Calculated properties

1. PtCd3 (space group I4/mmm): BLYP N(E) within ~0.2 eV of EF 0.322 states/eV per atom, average Fermi velocity 10.19 10⁵ m/s
2. TaMo2Te6 (space group C2/m): HSE06 N(E) within ~0.2 eV of EF 0.240 states/eV per atom
3. AgCuAl4 (space group C2/m): HSE06 N(E) within ~0.2 eV of EF 0.304 states/eV per atom
4. D019 Ir₃W (space group P6₃/mmc), (11-20) biaxial strain, ε = -0.8%: mBEEF N(E) within ~0.2 eV of EF 0.507 states/eV per atom
5. C54-TiSi₂, +1.5% [100]/[001] shear strain: PBEsol N(E) within ~0.2 eV of EF 0.366 states/eV per atom, strain energy Es 1.168 meV/atom, τ 1.760 GPa
6. IrCrTe (space group Cmcm), pressure: 2 GPa: HSE06+D3(BJ) N(E) within ~0.2 eV of EF 0.236 states/eV per atom
7. Pb₂La₄O (space group I4/mmm), uniaxially strained by -3.6% along [100], zero transverse strain: r²SCAN N(E) within ~0.2 eV of EF 1.109 states/eV per atom, strain energy Es 15.56 meV/atom, axial stress under uniaxial loading (tensile positive) -4.764 GPa
8. RhPt3 (space group Pm-3m), +2.4% biaxial strain in the (001) plane: HISS N(E) within ~0.2 eV of EF 1.132 states/eV per atom, average Fermi velocity 4.251 10⁵ m/s, strain energy Es 2.982 meV/atom, average in-plane stress (σxx + σyy)/2 (tensile > 0) 1.817 GPa
9. FeRu₂Ti₃ (space group P4/mmm): OFR2 N(E) within ~0.2 eV of EF 0.266 states/eV per atom
10. InAgTeSe (space group P2/m), on the lattice of YAgTeSe: r²SCAN N(E) within ~0.2 eV of EF 0.073 states/eV per atom
11. Re3Ir (space group Pm-3m), +1% biaxial strain in the (001) plane: SCAN N(E) within ~0.2 eV of EF 0.670 states/eV per atom, average Fermi velocity 6.049 10⁵ m/s, strain energy Es 4.673 meV/atom, average in-plane stress (σxx + σyy)/2 (tensile > 0) 5.658 GPa
12. Sc4FeCo (space group P4/mmm): PBEsol N(E) within ~0.2 eV of EF 0.697 states/eV per atom, spin polarisation of the electronic states near the Fermi level 6.47 %, largest local magnetic moment (spin contribution) 0.664 μ_B, magnetocrystalline anisotropy energy (positive for an easy axis) 0.000 meV/atom, MAE per unit volume (positive for easy-axis anisotropy) 0.000 MJ/m³, orbital moment m_orb of the most strongly magnetic element 0.031 μ_B
13. CaInSn (space group P63/mmc), at 0.5 GPa: r2SCAN-L (remark: doubtful) N(E) within ~0.2 eV of EF 0.335 states/eV per atom
14. Zr₅Sb (space group Cmmm): r²SCAN N(E) within ~0.2 eV of EF 1.032 states/eV per atom
15. Co₂Fe₂Mn (space group Fmm2), +1.12% [010]/[001] shear strain: PBEsol N(E) within ~0.2 eV of EF 1.252 states/eV per atom, spin polarisation of the electronic states near the Fermi level -4.49 %, largest local magnetic moment (spin contribution) 2.574 μ_B, strain energy Es 0.222 meV/atom, τ 0.573 GPa
16. NiIr₂PtGe₄ (space group Pm): r²SCAN N(E) within ~0.2 eV of EF 0.192 states/eV per atom
17. Mn2Au4Ag3 (space group C2/m): HSE06 N(E) within ~0.2 eV of EF 0.242 states/eV per atom, spin polarisation of the electronic states near the Fermi level -11.22 %, largest local magnetic moment (spin contribution) 4.598 μ_B
18. Al₅Ag₃ (space group Cm): HSE06 N(E) within ~0.2 eV of EF 0.232 states/eV per atom
19. Cu₃Pt₂Co₂ (space group C2/m), (001) biaxial strain, ε = +0.75%: r²SCAN N(E) within ~0.2 eV of EF 0.623 states/eV per atom, spin polarisation of the electronic states near the Fermi level -50.28 %, largest local magnetic moment (spin contribution) 2.001 μ_B
20. Co₄WTi₅ (space group P4/mmm), pressure: 2.5 GPa: BLYP N(E) within ~0.2 eV of EF 1.043 states/eV per atom
21. Cu₃YB₂ (space group P6/mmm): v2-sregTM N(E) within ~0.2 eV of EF 0.526 states/eV per atom
22. ZrTiSe3Te (space group Cm): rev-vdW-DF2 N(E) within ~0.2 eV of EF 0.259 states/eV per atom
23. YGe₃ (space group Cmcm), (100)-plane biaxial strain: +2%, cell clamped out of plane: HSE12s N(E) within ~0.2 eV of EF 0.309 states/eV per atom
24. AuNiS2 (space group P63/mmc): optPBE-vdW N(E) within ~0.2 eV of EF 0.610 states/eV per atom
25. YIrGe2 (space group Cmcm), at 3 GPa: PBEsol N(E) within ~0.2 eV of EF 0.409 states/eV per atom
26. Cd₂CuV (space group P4/mmm): PBEsol (remark: not the ground state) N(E) within ~0.2 eV of EF 0.818 states/eV per atom, average Fermi velocity 2.876 10⁵ m/s, spin polarisation of the electronic states near the Fermi level -11.65 %, Hill shear modulus 40.58 GPa, Young's modulus E in the Hill approximation 106.7 GPa, single-crystal elastic constant C11 127.6 GPa
27. ordered CdS₀.₂₅Se₀.₅Te₀.₂₅ (space group P4/mmm): LDA N(E) within ~0.2 eV of EF 0.272 states/eV per atom
28. ordered CaAl₁.₅Ga₂.₅ (space group Amm2), (010) biaxial strain, ε = +2%: optPBE-vdW N(E) within ~0.2 eV of EF 0.241 states/eV per atom, average in-plane stress (σxx + σyy)/2 (tensile > 0) 1.964 GPa
29. In3AlN3As (space group P3m1), on the lattice of In3AlN3P: HSE06 N(E) within ~0.2 eV of EF 0.093 states/eV per atom
30. PbNiAg₂O₄ (space group P2/m), in the unit cell of Na₂NiPbO₄: PBEsol N(E) within ~0.2 eV of EF 0.238 states/eV per atom, spin polarisation of the electronic states near the Fermi level 60.54 %, largest local magnetic moment (spin contribution) 1.291 μ_B
31. Ge₂HgS₂Te (space group P-3m1): PBEsol N(E) within ~0.2 eV of EF 0.176 states/eV per atom
32. MgCoAu2B (space group P4/mmm), on the lattice of MgCoCu2B: r²SCAN N(E) within ~0.2 eV of EF 0.353 states/eV per atom, spin polarisation of the electronic states near the Fermi level -23.35 %, largest local magnetic moment (spin contribution) 1.185 μ_B